First-principles data

We ran LAK on r2SCAN geometries on an O atom (bonded to 1 In, 1 Ga and 1 Zn; 3.86 Å from the defect) at interstitial H (charge -1; as H on metal; nearest metals In at 1.9 Å, In at 2.2 Å, Ga at 2.6 Å, Ga at 2.6 Å and Zn at 2.8 Å) in amorphous form of InGaZnO₄ (remark: such values missed their lab check; a learned potential made the glass; usually not the lowest form at this charge) and found that its ¹⁷O QCC (C_Q) is 4.01 MHz.